{"formula": "O3 adsorption complex on clean Ru(10-10)", "case": "molecular adsorption, coverage 1.09 nm⁻²", "xc": "r2SCAN+rVV10", "remark": "at best metastable, as a reacted form is lower in r2SCAN+rVV10", "shortest bond from adsorbate O to surface Ru [Å]": 1.89, "largest change in O-O bond length on adsorption [Å]": 0.149}